Task: estimate the r2SCAN result for interstitial H next to interstitial H in monoclinic ZrO2 (P21/c) (charge 0).
Answer: QTAIM charge of a single Zr atom 2.1 Å away from the defect centre 2.64 e, QTAIM charge of a single O atom 2.1 Å away from the defect centre -1.30 e, average Bader charge of 3 O atoms 2.2 Å from the defect center -1.32 e, QTAIM charge of a single O atom 2.3 Å away from the defect centre -1.30 e, QTAIM charge of a single O atom 2.6 Å away from the defect centre -1.36 e and QTAIM charge of a single Zr atom 2.7 Å away from the defect centre 2.65 e